Calculated properties

## TiPbCSn (P3m1)
PBEsol results
unit-cell parameter a: 3.408 angstrom
c-axis lattice parameter: 16.24 angstrom
mass per unit volume: 7.846 g/cc
average distance from each atom to its closest neighbor: 2.395 angstrom
shortest Sn nearest-neighbour distance: 2.119 angstrom
d_max from Sn to its first coordination shell: 2.138 angstrom

## Li₂TaNbO₆ (R3, rhombohedral), under uniaxial strain of +2.4% in the [0001] direction
PBEsol results
unit-cell parameter a: 5.101 angstrom
c-axis lattice parameter: 14.12 angstrom
mass per unit volume: 6.009 g/cc
average distance from each atom to its closest neighbor: 1.929 angstrom
shortest Ta nearest-neighbour distance: 1.904 angstrom
d_max from Ta to its first coordination shell: 2.098 angstrom

## GaAlNAs (P3m1, trigonal), biaxially strained by -1% in the (0001) plane
PBEsol results
unit-cell parameter a: 3.485 angstrom
c-axis lattice parameter: 6.022 angstrom
mass per unit volume: 4.866 g/cc
average distance from each atom to its closest neighbor: 2.078 angstrom
shortest As nearest-neighbour distance: 2.319 angstrom
d_max from As to its first coordination shell: 2.484 angstrom

## Ba₂ZrSnO₆ (P4/mmm, tetragonal)
PBEsol results
unit-cell parameter a: 4.166 angstrom
c-axis lattice parameter: 8.260 angstrom
mass per unit volume: 6.726 g/cc
average distance from each atom to its closest neighbor: 2.238 angstrom